Simulation summary

Calculations on randomly placed Ag atoms on Al sites in Al3Sc (Pm-3m) (5.8 per 100 lattice sites, or 8% of the Al sites) with PBEsol yield a ρ of 3.53 g/cm^3 and a volume dilatation referred to a perfect lattice of as many sites (uncertain by no less than 0.5 percentage points) of 0.3 %.

Calculations on an O atom (neighbours Ga at 1.86 Å (which has 4 O), Ga at 1.88 Å (4 O), Zn at 2.02 Å (4 O); 3.78 Å from the defect) at an O vacancy (charge 0; the missing O was bonded to 1 Ga and 2 Zn; nearest metals Zn at 1.4 Å, Ga at 1.5 Å, Zn at 2.2 Å, Ga at 3.2 Å and Ga at 3.5 Å) in non-crystalline Ga-Zn oxide of metal composition Ga:Zn = 1:2 (1 eV broadening, energy scale calibrated to ZnO's measured peak) with r2SCAN with half a core hole (remark: not checked against measurements; a learned potential made the glass) yield an absolute height of the 1st of 2 peaks in the oxygen K-edge absorption spectrum of 1.14 Mb and an O K-edge XANES peak height (absolute cross section, 2nd of 2 peaks) of 0.45 Mb.

With BEEF-vdW on rescaled rev-vdW-DF2 geometries, we obtain for subsurface interstitial N under the stepped Rh(211) surface (the most weakly bound atom of an adsorbed layer of 9.9 N atoms/nm² (7 per cell), with the others left on the surface, most stable site 2.15 to 4.3 Å deep) (remark: the same calculation in rev-vdW-DF2 missed its lab check on pure metals; metastable, as a structure with another adatom moved lies lower; reference state: metastable, as a structure with two adatoms bonded lies lower) an energy relative to the N adatom of 0.47 eV.

With PBEsol ΔSCF on r2SCAN+rVV10 geometries, we obtain for a C atom (in C6H18HfN3; bonded to 3 H and N; one of 6 alike) of the adsorbed product of the step O-H* + Hf(NMe2)4 → O-Hf(NMe2)3* + HNMe2 on hydroxylated bixbyite In2O3(111), with 3.4 bridging OH per nm² (coverage 0.56 per nm²) (remark: not checked against measurements; the product may have lower forms) a core-level C 1s binding-energy shift relative to C bonded to 3 H and N in gaseous Hf(NMe2)4, a mean over 8 such atoms of -1.32 eV.

With rev-vdW-DF2, we obtain for CH3 adsorbed on Si-terminated MnP-type RhSi(011) (axes b < a < c) precovered with 4.4 PF3 per nm² (1.58 nm² cell) a net adsorbate charge (Bader partitioning of the electron density) of -0.58 e, a Δφ on adsorption of -0.04 eV and a wavenumber of the stiffest harmonic adsorbate mode of 3078 cm-1.

With r2SCAN+rVV10, we obtain for the reaction Ta-N + H2 → Ta-H + H-N of one molecule with one Ta-N bond in amorphous-phase Ta3N5 (at one 2.15 Å bond picked as typical, with the attacked Ta bonded to 6 N, and the leaving N to 4 Ta at angles of 77°, 103° and 163° to the bond) (remark: a learned potential made the glass; the attacked bond doesn't fully break) a zero-point energy correction to the transition-state energy relative to the free gas and the empty glass of 0.18 eV and a reaction-energy zero-point correction ΔZPE (free gas and pristine glass as reference) of 0.25 eV.

With HSE06 on r2SCAN+rVV10 geometries, we obtain for a vacuum-separated HfO2 (100) slab containing 6 cation planes and constructed from the cubic structure (space group Fm-3m) (with 2 H2O taken up on each face per 25 Å² cell) (remark: not checked against measurements) an energy of the parent bulk crystal relative to the bulk monoclinic (P21/c) phase of 237.2 meV per cation.

Calculations on H3PO4-induced Mo–N bond rupture in the oxidized molybdenum nitride surface model MoO2(OH)-NHMoO2OH under aqueous conditions (3 further explicit waters, etchant at 1 mol/L, a path on which the metal first binds the new group) with ωB97M-V/SMD//B3LYP-D4 (remark: this method missed its lab check; the change with temperature is unreliable; rough, as its top isn't a saddle; the metal has fewer neighbors than in many solids, so may react far more easily than its film; the metal may hold too few waters; ωB97M-V's barriers on metals are below measured ones; forms with a further bridge, which can be much lower, were left out) yield a ΔG‡(80 °C, largest rise from reactants or any earlier minimum) of 20.1 kJ mol⁻¹, a log10 of the Eyring rate constant per bond (s⁻¹) at 80 °C and 1 M etchant of 9.9, a ΔG‡(160 °C, largest rise from reactants or any earlier minimum) of 34.1 kJ mol⁻¹ and a log10 of the Eyring rate constant per bond (s⁻¹) at 160 °C and 1 M etchant of 8.8.

With DD-PBE0 on HSE06 geometries, we obtain for the complex formed by Y substituting for Al and an O interstitial (Y_{Al}–O_{i}) in α-aluminum(III) oxide (charge +2, spin 1, about C1 symmetry, nucleus: O with 1 O at 1.38 Å and 3 Al at 1.88 to 2.04 Å, 5.26 Å from the atom with the most spin) a ¹⁷O Fermi contact term of -2.39 MHz, a ¹⁷O anisotropic HFCC A_aniso (A∥ = A_iso + 2A_aniso) of -4.81 MHz, a nuclear quadrupole coupling constant of ¹⁷O of -16.7 MHz and a net spin within the atom's Voronoi cell of 0.036 electrons.

With HSE06 on r2SCAN geometries, we obtain for an In atom (bonded to 6 O at 2.01 to 2.40 Å) in amorphous In-Ga-Zn oxide (In:Ga:Zn = 10:1:1) (defect-free, quenched sample 7) (remark: such values missed their lab check, which had only other elements; a learned potential made the glass) a ¹¹⁵In quadrupolar coupling constant C_Q of 266 MHz.

Calculations on In2O3 (space group Ia-3) with 6.25% of the In atoms replaced by P (1.9×10²¹ cm⁻³) (periodic array of neutral dopants, site beside 6 O, at the undoped r2SCAN lattice, site symmetry 2, no spin-orbit coupling) with r2SCAN (remark: the same calculation in HSE06 missed its lab check; the host is distorted throughout the cell) yield an electron effective mass from the plasma frequency of 0.756 m_0 and a plasma energy E_p without background dielectric screening of 2.64 eV.

With r2SCAN, we obtain for a Ga atom (bonded to 4 O; 3.72 Å from the defect) at an O vacancy holding one H (charge +1; as H on metal; the missing O was bonded to 3 In and 1 Ga; nearest metals In at 2.0 Å, In at 2.1 Å, Ga at 2.1 Å, In at 2.7 Å and Ga at 3.7 Å) in amorphous In-Ga oxide (In:Ga = 3:1) (remark: not checked against measurements; a learned potential made the glass; without the cell's charged background, about 0.2 eV higher per unit of positive charge; with the core hole its sign may differ) an initial-state chemical shift of the Ga 1s binding energy from its mean in the defect-free film of 0.26 eV and a ΔE_B(Ga 1s, initial state) with respect to the same site in the defect-free cell of 0.14 eV.

With r2SCAN+rVV10, we obtain for lithium- and hafnium-codoped wurtzite AlN, with 12.5% and 25% of cation sites occupied, respectively (stress-free, one quasi-random Al30Hf12Li6N48 cell) a mean Bader charge on Al atoms of 2.50 e.

With optB88-vdW on rev-vdW-DF2 geometries, we obtain for an ordered monolayer of the phosphonic acid C6H2F5O3P (R-PO(OH)2 → RPO3H* + H*, R = pentafluorophenyl, H* on a surface anion) on clean monoclinic ZrO2(-111) (3.38 molecules per nm², 3 per cell) (remark: not checked against measurements; protons moved, so the layer isn't quite the equation's product) a per-molecule reaction energy ΔE_r (from the uncoated surface and gaseous reactant, ΔE_r < 0 favorable) of -3.71 eV.

With harmonic transition-state theory on optB88-vdW//rev-vdW-DF2, we obtain for H2_ads → 2 H_ads on WSi2(112) (tetragonal, Si-terminated, H precoverage 9.6 nm⁻²) (1.24 nm² cell) (remark: the same calculation in rev-vdW-DF2 missed its lab check on clean surfaces' barriers) a log10(k_f/s⁻¹) at 200 °C of -5.2, a log10(k_f/s⁻¹) at 300 °C of -2.8, a log10(k_f/s⁻¹) at 400 °C of -1.0 and a common logarithm of the reaction probability per surface collision from the gas phase at 300 °C, layer blocking not included of -13.6.

With DD-RSH-CAM, we obtain for Au substituting for Ti (Au_{Ti}) in cubic strontium titanium trioxide (Pm-3m, cubic) (remark: a further charge may be stable) a maximum stable charge state of 1 e and a lowest stable charge state of -3 e.

Calculations on the decomposition of surface-bound CH3CH2I to surface-bound CH2CH2I and H on Ir(111) with 2.9 coadsorbed CH2CHCH2 per nm² (1.03 nm² cell) with rev-vdW-DF2 (remark: the layer rearranges into a higher form than its reference, and a lower one may exist; further bonds break past the saddle) yield a length of the breaking C-H bond in the transition state of 1.27 angstrom, an imaginary frequency of the transition state (magnitude, rigid slab) of 197 cm-1, a q_Bader(ads) at the TS of 0.12 e and a ZPE(TS) − ZPE(reactant state) of -0.16 eV.

Calculations on a single Fe atom adsorbed at the B step edge (triangular microfacet) of Pt(111) with transition-state theory on PBEsol (remark: the same calculation in r2SCAN+rVV10 missed its lab check on barriers) yield a hop-over (roll-over) step-descent rate per path at 25 °C of 1100 s⁻¹, a hop-over (roll-over) step-descent rate per path at 100 °C of 87000 s⁻¹, a hop-over (roll-over) step-descent rate per path at 250 °C of 1.3e+07 s⁻¹ and a hop-over (roll-over) step-descent rate per path at 400 °C of 2e+08 s⁻¹.

Calculations on the complex formed by Hf substituting for La and an O interstitial (Hf_{La}–O_{i}) in hexagonal lanthanum sesquioxide (P-3m1, trigonal) (charge +1, on the O site with 6 La at 2.73 Å, atom: Hf with 6 O at 2.06 to 2.24 Å, part of the defect) with r2SCAN ΔSCF (remark: such values missed their lab check, which had only other elements; the frozen core may make Hf's shifts 10 to 20% too large) yield a ΔE_B(Hf 4f) relative to Hf_La (q = +1) of 0.08 eV, an initial-state component of the Hf 4f XPS chemical shift, referenced to hafnium substituting for lanthanum in the +1 charge state of 0.10 eV and a final-state screening term in ΔE_B(Hf 4f) relative to Hf_La(q = +1) of -0.02 eV.

Calculations on Ge-Si bond breaking by OH⁻(aq) in SiGe modeled as a Ge(SiH3)(OH)2-SiH3 cluster (4 further explicit waters, etchant at 1 mol/L, associative path) with r2SCAN-D4/SMD//B3LYP-D4 (remark: this method missed its lab check) yield a free energy of the pre-reaction complex with respect to the isolated reactants at 25 °C of -5.8 kJ mol⁻¹, a ΔG at 25 °C from the separated reactants to the first transition state (Ge–O bond formation with hydrogen transfer) of 19.8 kJ mol⁻¹, a relative Gibbs energy of intermediate 1 (adduct, 25 °C, separated reactants = 0) of 13.8 kJ mol⁻¹, a relative free energy of TS2 at 25 °C (Ge-Si cleavage, separated reactants taken as zero) of 73.0 kJ mol⁻¹, a relative Gibbs energy ΔG of INT2 (bond cleaved, incoming group bound to the central atom, 25 °C, separated reactants as zero) of 62.6 kJ mol⁻¹ and a Gibbs free energy of TS3 (H transfer) relative to the separated reactants at 25 °C of 57.8 kJ mol⁻¹.

Calculations on the aqueous cleavage of the Si-O bond of SiH(GeH3)2-OH (a cluster model of SiGe) by water (3 further explicit waters, in pure water, associative path) with ωB97M-V/SMD//B3LYP-D4 (remark: this method missed its lab check) yield a free energy of the pre-reaction complex with respect to the isolated reactants at 25 °C of 13.0 kJ mol⁻¹, a ΔG(separated reactants → intermediate adduct) at 25 °C of 90.1 kJ mol⁻¹ and a relative Gibbs energy of the post-reaction complex (25 °C, separated reactants as zero) of 12.4 kJ mol⁻¹.

Calculations on substitutional Mn on a Ti site at the C54 TiSi2(001)/bilayer graphene coincidence interface (most stable site, one solute atom per 0.59 nm², matched at 1:4 surface cells, rotated by 0.1°, graphene strained by -2.8% and -3.4%, with a the shortest axis and c the longest) with r2SCAN+rVV10 (remark: an idealized interface, with no sites tried inside the graphene) yield a d_min(Mn-Si) at the Mn solute of 2.36 angstrom, a d_min(Mn-Ti) at the Mn solute of 3.03 angstrom, a Bader partial charge of the Mn impurity atom of 0.29 e, an atomic magnetic moment of the Mn solute, Hirshfeld partitioning of 2.58 μB and a Voronoi atomic volume of segregated Mn of 15.2 Å3.

Calculations on Ca on Ga's site next to P on N's site in wurtzite GaN (P63mc) (net spin 1 μB at charge 0 and 0 μB at charge -1) with HISS (remark: the pair isn't bound at some charges; this method missed its lab check) yield an acceptor level (1-/0) above E_v of 1.45 eV and an acceptor level (1-/0) below E_c of 2.60 eV.

With binary-encounter-Bethe (BEB) theory on Hartree-Fock orbitals with an ωB97M-V threshold, we obtain for gaseous HfH (name: hafnium monohydride) (remark: not checked against measurements; its ionization threshold is unsure) a rate coefficient for ionization by electron impact (Maxwell–Boltzmann distribution, k_BT_e = 2 eV) of 1.9e-15 m³/s and a rate coefficient for ionization by electron impact (Maxwell–Boltzmann distribution, k_BT_e = 3 eV) of 8.2e-15 m³/s.